DFT results

Calculations on the (101) surface of TaNb9 in P4/mmm (6.4 Å film) with DFT-r2SCAN yield a work function of 3.56 eV.
Calculations on a (100)-oriented IrPdGe2 surface in Pmn2_1 (5.4 Å film) with r²SCAN+SOC yield a work function of 4.71 eV.
Calculations on a (001) film of Ta2Rh2In (about 8 Å thick (on the ordered crystal's own axes)) with DFT-r2SCAN yield a work function of 4.59 eV.
Calculations on a neutral Se vacancy (V_Se) (next to 2 Cr and 1 Mn) in a sheet of CrMnSe4 (36-atom cell) with DFT-PBEsol (remark: doubtful) yield a work function of 5.15 eV.
With DFT-r2SCAN, we obtain for the (11-20) surface of SrAu3 in R-3m (7.0 Å film) a work function of 4.00 eV.
Calculations on a (100)-oriented BaIr4In6 surface in I-42m (10.5 Å film) with r²SCAN+SOC yield a work function of 4.08 eV.
Calculations on a (100)-oriented LaRuPdSi2 surface in I-4m2 (6.2 Å film) with MGGAC yield a work function of 3.83 eV.
With DFT-PBEsol, we obtain for a (100)-oriented Fe2NiGa surface in I4/mmm (5.2 Å film) a work function of 4.57 eV.
Calculations on the (100) surface of Ti5WZn2 in I4/mmm (11.3 Å film) with BLYP yield a work function of 3.30 eV.
With r²SCAN+D3(BJ), we obtain for a nanosheet of TaWS3Se in Pm (1 layer) (remark: doubtful) a work function of 5.67 eV.
With SCAN+rVV10, we obtain for the (010) surface of Pb3SnS4 in C2/m (10.4 Å film) a work function of 4.27 eV.
Calculations on the (100) surface of YPt2GaGe in P4/nmm (8.3 Å film) with DFT-HSE06 yield a work function of 4.21 eV.
With DFT-HSE06, we obtain for a (110)-oriented Hf4RuZn3 surface in P4/mmm (6.9 Å film) a work function of 4.41 eV.
Calculations on a (110) film of Nb2IrPd (about 8 Å thick) with TM yield a work function of 4.25 eV.
With DFT-PBEsol, we obtain for a (001)-oriented NbVSi surface in Pnma (15.7 Å film) a work function of 4.30 eV.
Calculations on a sheet of Hf3V2S10 in C2/m (1 layer) with DFT (LDA) yield a work function of 6.21 eV.
With DFT-r2SCAN, we obtain for a (110)-oriented half-Heusler YbPdBi surface (11.7 Å film) a work function of 3.83 eV.
With DFT-r2SCAN, we obtain for the (001) surface of LaNiAu2 in Cmcm (15.0 Å film) a work function of 4.33 eV.
With DFT-r2SCAN, we obtain for the (100) surface of Fe4CoPt3 in I4/mmm (5.6 Å film) a work function of 4.82 eV.
Calculations on a (0001)-oriented Sc2Pd2Sn surface in R-3m (9.8 Å film) with r²SCAN+SOC yield a work function of 3.03 eV.
Calculations on a (11-20)-oriented SrAuAg surface in P-6m2 (11.8 Å film) with DFT-PBEsol yield a work function of 3.44 eV.
Calculations on a (010)-oriented NbRhNi surface in Amm2 (5.4 Å film) with mBEEF (remark: doubtful: the cell's symmetry or starting geometry may have kept it from a lower structure) yield a work function of 4.40 eV.
With optB88-vdW, we obtain for a (11-20)-oriented CoNiCu2 surface in R-3m (6.2 Å film) a work function of 4.54 eV.
Calculations on the (100) surface of CoPdP in P4/nmm (3.6 Å film) with DFT (LDA) (remark: doubtful) yield a work function of 5.13 eV.